Computed values

According to r2SCAN+rVV10, a 2-atom Ru cluster on TiN(111) terminated by a complete O layer at the positions of the next N layer (lowest form found, unreacted with the surface) (remark: this method missed its lab check; rests on an intact structure that is metastable against reacting with the surface; its magnetic state differs between methods; an idealized termination) has a binding energy per atom against isolated adatoms (positive if bound) of -0.15 eV, an energy to detach one atom as an isolated adatom of -0.29 eV, an energy per atom relative to the bulk metal of 3.93 eV and a binding energy per atom against free atoms (positive if bound) of 2.74 eV.
At the HSE06+D3(BJ)//r2SCAN+rVV10 level, Ti_4 on fully CH$_3$-terminated Si(111) (one CH$_3$ on each top Si atom) (lowest form found, unreacted with the surface) (remark: the same calculation in r2SCAN+rVV10 missed its lab check; an atom lies within the surface; includes the cost of raising sunken adatoms to the surface; a much lower form may have been missed; rests on an intact structure that is metastable against reacting with the surface; the program warned about an electronic state) shows a binding energy per atom against isolated adatoms (positive if bound) of -0.52 eV.